harmonic transition-state theory on optB88-vdW//rev-vdW-DF2 gives SiF3CH3(ads) → CH3(ads) + SiF3(ads) on Ru(0001) (remark: the same calculation in rev-vdW-DF2 missed its lab check on barriers) a log10 of the forward rate constant in s⁻¹ (200 °C) of 2.1, a log10 of the forward rate constant in s⁻¹ (300 °C) of 3.6, a log10 of the forward rate constant in s⁻¹ (400 °C) of 4.7, a log10 of the backward rate constant in s⁻¹ (300 °C, per site at unit coverages) of -1.1 and a log10 of the reaction probability per collision from the gas (300 °C) of -8.6.
HSE06 hybrid DFT gives interstitial H in amorphous In-Zn-O with an In/Zn atomic ratio of 1/5 (per-site values, averaged) (remark: a learned potential made the glass; not checked against measurements; the RPA puts such levels lower in energy; some of its traps are shallow in r2SCAN, and may ionise in a larger cell) a transition level below conduction band (+1/-1) of -0.85 eV and a transition level below conduction band (+1/-1, after any downhill hop at each charge) of -0.84 eV.
HSE06 hybrid DFT predicts that interstitial Mg in bixbyite In2O3 in Ia-3 (remark: a further charge may be stable; a lower state may be missing; this method missed its lab check) has a highest stable charge of 2 e and a lowest stable charge of 0.00 e.
r2SCAN on r2SCAN+rVV10 geometries gives an F atom (bonded to B; one of 3 alike) of intact adsorbed BF3 on β-Si3N4 (0001) with surface densities of 6.0 nm⁻² for NH2 and 6.0 nm⁻² for NH (0.67 nm⁻² coverage) a Bader charge of F (ground state) of -0.86 e, a Bader charge of F (with the core hole, counting its charge) of -0.02 e, an adsorbate's gain of Bader electrons with the core hole (which overstates the charge transfer) of 0.11 and a range of the initial-state F 1s shifts over the like atoms (highest less lowest) of 0.25 eV.